Calculated properties

## the reaction Ru(Me-amd)2* + O* → Ru(Me-amd)* + CH3NC(CH3)(O)NCH3* on Ru(10-15), Me-amd: N,N'-dimethylacetamidinate
harmonic transition-state theory on RPBE//rev-vdW-DF2 results
remark: the saddle is only one stage's, and another may be higher; the barrier may be too low, as DFT didn't follow the whole path; the barrier may be far too high, as the path may not begin at the reactant's lowest pose; DFT didn't follow the whole path
log10 of the forward rate coefficient in s⁻¹ per surface site at 200 °C, for unit coverages of the reactants: -10.8
log10 of the forward rate coefficient in s⁻¹ per surface site at 300 °C, for unit coverages of the reactants: -6.8
log10 of the forward rate coefficient in s⁻¹ per surface site at 400 °C, for unit coverages of the reactants: -3.9
lg(k_rev/s⁻¹) at 300 °C, site-normalised, unit coverages: 6.7

## dissociation of adsorbed BHOC(CH3)(CHC(CH3)(O)) into acac* and BH* on Mo(111), acac: acetylacetonate
harmonic transition-state theory on RPBE//rev-vdW-DF2 results
remark: the barrier may be too low, as DFT didn't follow the whole path
log10 of the rate constant of the forward reaction in s⁻¹ at 200 °C: 6.5
log10 of the rate constant of the forward reaction in s⁻¹ at 300 °C: 7.6
log10 of the rate constant of the forward reaction in s⁻¹ at 400 °C: 8.4
lg(k_rev/s⁻¹) at 300 °C, site-normalised, unit coverages: 4.0